amorphous Al2O3 with 7.2×10¹⁴ OH/cm², reaction O-H* + Ru(C6H6)(chd) → O-Ru(C6H6)(chd·H)* (Ru(C6H6)(chd) = (benzene)(1,3-cyclohexadiene)ruthenium), 1.11 nm² cell, gas at 10 Pa by transition-state theory on rev-vdW-DF2//r²SCAN+rVV10 (remark: this method missed its lab check on sticking probabilities; a lower path may exist; includes a surface proton's move; one patch of a glass that a learned potential made; other bonds change too; the product can fall back, so it assumes a further step that takes 1 s; the slab has a lower form) → lg(r_net / s⁻¹) per site, competing pathways excluded, T = 150 °C -8.9, lg(r_net / s⁻¹) per site, competing pathways excluded, T = 250 °C -10.1, lg(r_net / s⁻¹) per site, competing pathways excluded, T = 350 °C -10.9, lg(r_net / s⁻¹) per site, competing pathways excluded, T = 450 °C -11.5
bare Si(100)-p(2x2) slab with buckled dimers compared with an amorphous SiO2 slab terminated by 4.1 OH per nm², initial uptake of PH3 with no inhibitor, precursor at 10 Pa by transition-state theory on rev-vdW-DF2//r²SCAN+rVV10 (no better than guessing on published processes) (remark: this method missed its lab check on sticking probabilities; first steps on ideal surfaces, not a film's selectivity; one patch of a glass that a learned potential made; the limits are for a further step that takes 1 s or no time; the slab has a lower form; this approach missed its lab check on selectivity; uptake on bare Si may be too low) → lower bound on log10 of the uptake rate on bare silicon relative to SiO2 at 400 °C 14.3, lower bound on log10 of the uptake rate on bare silicon relative to SiO2 at 500 °C 10.8, lower bound on log10 of the uptake rate on bare silicon relative to SiO2 at 600 °C 8.1, upper bound on log10 of the ratio of the uptake rate on bare Si to that on SiO2 at 400 °C 21.3, upper bound on log10 of the ratio of the uptake rate on bare Si to that on SiO2 at 500 °C 18.9, upper bound on log10 of the ratio of the uptake rate on bare Si to that on SiO2 at 600 °C 17.1